Formula; Case; Functional; Remark; Energy of the initial state relative to the neutral dangling bond alone, H2 in the gas and an electron at the conduction edge of Si [eV]; Energy of the transition state relative to the neutral dangling bond alone, H2 in the gas and an electron at the conduction edge of Si [eV]
dangling bond on an N atom bonded to two Si, near the Si3N4–Si(001) interface; 0.0 Å into the Si from interface 2, total charge -1, reaction: N-H + H in a bond of the channel → bare N + H2; HSE; "one path at one site in one model; the bonds that change differ from those named; not checked against measurements"; -1.38; -0.09